Calculated properties

Crystal & Symmetry & System & Method & Remark & Net spin on the atom (in its Voronoi cell) [electrons] \\
\hline
o-hafnium oxide & No. 29 & pair made of a Si dopant on a Hf site and a Si dopant on a Hf site, charge +1, spin 1/2, about C1 symmetry, nucleus: Hf with 7 O at 2.03 to 2.29 Å, 3.71 Å from the atom with the most spin & DD-PBE0 on HSE06 geometries & a lower, rearranged state exists; the electron may be partly the host's own & -0.002 \\